Simulation summary

crystal	space group	system	theory	remark	work function [eV]
Zr2S3	C2/m	(010) slab, 5.4 Å film	HSE06	doubtful	4.41
CoGaGe	-	(110) thin film, about 10 Å thick (on the ordered crystal's own axes)	r2SCAN	-	4.73
Pd2Cu3Ga8	Cmmm	(010) surface, 6.1 Å film	r2SCAN	-	4.54
VSnO2	R-3m	(11-20) surface, 9.1 Å film	HSE03	doubtful: this k-mesh is coarse for a metal	3.90